Simulation summary

With r2SCAN+rVV10, we obtain for the band of the antisymmetric Ru-C stretch of CH bonded to two C and Ru (mixed with the skeletal bend at CH bonded to two C and Ru; the higher in wavenumber of 2 such; one mode per cell) at the reacting site after the step RuCp2 → C10H9Ru* + H* (RuCp2 dissociates at a C-H bond of a ring) on Ru(0001), with a quarter layer of O in hcp hollows (2×2) (in-plane cell area of 1.0 nm²) (remark: such values missed their lab check in r2SCAN+rVV10; the product may have lower forms) a harmonic wavenumber of 463 cm-1 and a harmonic wavenumber with D in place of H of 444 cm-1.